DFT results

Formula & Symmetry & Functional & Result \\
\hline
HfSi6C7 & Imm2 & PET-OMat-S (machine-learned potential) & modulus of rigidity (Hill average) 128.1 GPa; Hill-averaged Young's modulus 314.3 GPa; Hill-averaged Poisson ratio 0.227; polycrystalline longitudinal sound velocity 8.917 km/s; polycrystalline transverse sound velocity 5.297 km/s; elastic Debye temperature θD 780.4 K \\
RuNi2Al3 & P-3m1 & MACE-MPA-0 (machine-learned potential) & modulus of rigidity (Hill average) 67.40 GPa; Hill-averaged Young's modulus 179.4 GPa; C11 297.2 GPa; C12 130.1 GPa; C13 101.0 GPa; C33 336.1 GPa \\
Cu7Cd & Fm-3m, #225 & PET-OMAD-S (machine-learned potential) & modulus of rigidity (Hill average) 47.79 GPa; Hill-averaged Young's modulus 128.5 GPa; C11 169.8 GPa; C12 121.4 GPa; C44 75.23 GPa; Hill-averaged Poisson ratio 0.344 \\
YScZn6 & P4/mmm & PET-MAD-S 1.6 (machine-learned potential) & modulus of rigidity (Hill average) 30.42 GPa; Hill-averaged Young's modulus 80.06 GPa; C11 99.57 GPa; C12 54.99 GPa; C13 61.67 GPa; C33 96.08 GPa \\